formula & space group & method & result \\
\hline
ordered Ta$_{1.5}$Nb$_{0.5}$GaB & Cm & r2SCAN & atomic volume 14.9 Å3/atom \\
ordered Ba$_{0.2}$Ca$_{0.8}$O & C2/m & PBEsol & minimum optical phonon frequency ω$_{min}$ at the Γ point (imaginary modes negative) 85.24 cm^-1; ε$_∞$ (isotropic average) 4.002; directionally averaged long-wavelength refractive index 2.001 \\
Ti$_3$Ge$_4$Si$_2$ & C222 & PET-MAD-S 1.6 (machine-learned potential) & G$_{Hill}$ 82.01 GPa; Young's modulus (Voigt–Reuss–Hill average) 198.7 GPa; Poisson's ratio (Voigt–Reuss–Hill average) 0.211; polycrystalline longitudinal sound velocity 6.127 km/s; polycrystalline transverse sound velocity 3.706 km/s; Debye temperature (elastic) 492.9 K \\
AlIn$_2$B$_2$As$_5$ & Cm & PET-MAD-S 1.6 (machine-learned potential) & atomic volume 20.6 Å3/atom \\